DFT results

SrLi$_4$CTe in R3m, at 6 GPa
functional: PBE
lattice constant a: 4.068 Å
cell parameter along the c axis: 23.06 Å
calculated density: 3.842 g/cm³
mean distance to the closest neighbouring atom: 2.360 Å
smallest first-neighbour distance of strontium: 2.641 Å
longest Sr–X distance (X = first-shell neighbor): 3.304 Å

Ta$_2$VMn in P2/m
functional: PBE
lattice constant a: 2.830 Å
cell length b: 4.204 Å
cell parameter along the c axis: 5.217 Å
calculated density: 12.71 g/cm³
mean distance to the closest neighbouring atom: 2.626 Å
lattice angle β of the conventional cell: 100.2 °

ordered GaTe$_{0.375}$Se$_{0.375}$S$_{0.25}$ in Cm
functional: PBE+D3(BJ)
lattice constant a: 33.07 Å
cell length b: 3.858 Å
cell parameter along the c axis: 6.641 Å
calculated density: 4.941 g/cm³
mean distance to the closest neighbouring atom: 2.471 Å
lattice angle β of the conventional cell: 99.88 °

MnVNP in Cc, (001) in-plane biaxial strain of -0.8%
functional: PBEsol
lattice constant a: 6.449 Å
cell length b: 10.04 Å
cell parameter along the c axis: 5.288 Å
calculated density: 5.856 g/cm³
mean distance to the closest neighbouring atom: 1.987 Å
smallest first-neighbour distance of vanadium: 1.975 Å